First-principles data

When the initial uptake of tricarbonyl(trimethylenemethane)ruthenium after the inhibitor 3-hexyne (100 Pa; a layer with a one-molecule gap in each cell wherever it stays) on bare W(110) vs. a-SiO2 (4.1 OH/nm²) (under 10 Pa of precursor) is calculated with transition-state theory on r²SCAN+rVV10 (no better than guessing on published processes) (remark: this method missed its lab check on sticking probabilities; first steps on ideal surfaces, not a film's selectivity; one patch of a glass that a learned potential made; the limits are for a further step that takes 1 s or no time; the reference surface relaxed to a lower form; the slab has a lower form; this approach missed its lab check on selectivity; uptake on W(110) is rough), the lower limit of log10 of the uptake-rate ratio W(110)/SiO2 at 250 °C is 4.5, the lower limit of log10 of the uptake-rate ratio W(110)/SiO2 at 350 °C is 3.5, the log10(uptake rate on W(110) / uptake rate on SiO2) at 250 °C, upper limit is 6.0 and the log10(uptake rate on W(110) / uptake rate on SiO2) at 350 °C, upper limit is 6.8.